Computed values

| Compound | Space group | Case | Functional | Strain energy per atom [meV atom⁻¹] | Uniaxial stress σ (positive in tension) [GPa] |
|---|---|---|---|---|---|
| ordered CdAlSi0.5Ge0.5O4F | C2 | -0.8% [010] uniaxial strain | r2SCAN | 0.556 | -2.042 |